| formula | case | theory | remark | log10(k<sub>des</sub>/s⁻¹) at 200 °C | log10(k<sub>des</sub>/s⁻¹) at 300 °C | log10(k<sub>des</sub>/s⁻¹) at 400 °C |
|---|---|---|---|---|---|---|
| Al(dmap)I2 adsorbed on Al-terminated NiAl(100) | dmap: 1-dimethylamino-2-propoxide | detailed balance with unit sticking on RPBE//rev-vdW-DF2 | the same calculation in rev-vdW-DF2 missed its lab check on binding energies; some starts fell apart, so it may be short-lived | 6.7 | 8.7 | 10.2 |
| CHCCHCCF<sub>2</sub> on θ-CuAl<sub>2</sub>(101), Al/Cu termination | - | detailed balance with unit sticking on RPBE//rev-vdW-DF2 | the same calculation in rev-vdW-DF2 missed its lab check on binding energies | 1.4 | 4.7 | 6.9 |